First-principles data

the gas-phase oxygen transfer Ir(CH2CHCH2)(CO)3 + N2O → IrO(CH2CHCH2)(CO)3 + N2 by ωB97X-D3(BJ) → Hirshfeld charge q_Ir in reactant 1 0.07 e, N–O interatomic distance for the bond undergoing reaction in the second reactant 1.18 angstrom, MBO of the reacting N–O bond in reactant 2 1.74, net atomic charge of the reacting N in reactant 2 by Hirshfeld partitioning 0.22 e
the gas-phase oxidative addition Ir(Me-amd)(CO) + CH4 → IrH(Me-amd)(CH3)(CO), Me-amd: N,N'-dimethylacetamidinate by ωB97X-D3(BJ) → Hirshfeld charge q_Ir in reactant 1 0.06 e, C–H interatomic distance for the bond undergoing reaction in the second reactant 1.10 angstrom, MBO of the reacting C–H bond in reactant 2 1.00, Hirshfeld charge on C in the second reactant -0.17 e
vapor-phase conversion of Ir(CH2CHCH2)(CO)2 into IrH(CH2CHCH2)(CH3O)(CO)2 via CH3OH oxidative addition by ωB97X-D3(BJ) → Hirshfeld charge q_Ir in reactant 1 0.00 e, O–H interatomic distance for the bond undergoing reaction in the second reactant 0.96 angstrom, MBO of the reacting O–H bond in reactant 2 0.98, Hirshfeld charge on O in the second reactant -0.26 e